{"formula": "AgPb2ClBr4", "sg": "C2/m", "case": "In substituting for Pb, 1 in 6", "xc": "SCAN+rVV10", "total magnetization of the cell [μ_B]": 1, "maximum local spin moment [μ_B]": 0.327}
{"formula": "tetragonal SrTiO3", "sg": "I4/mcm", "case": "Bi substituting for Sr, 1 in 8", "xc": "DD-RSH-CAM", "remark": "doubtful", "total magnetization of the cell [μ_B]": 0.500, "maximum local spin moment [μ_B]": 0.068}